Simulation summary

ScInSe2 (space group R3m, rhombohedral), (11-20) surface plane, thickness t = 9.6 Å; r2SCAN+SOC; E_vac − E_VBM 4.87 eV
UCu2As2 (space group P-3m1, trigonal), (11-20) surface plane, thickness t = 4.0 Å; HSE12s; largest atomic spin magnetic moment 1.950 Bohr magnetons